## SiSn in Pm-3m, at 2 GPa
AM05 results
remark: doubtful: it includes the strain energy of another functional's geometry
relative enthalpy ΔH vs. the I-4m2 polymorph: 75.64 meV atom⁻¹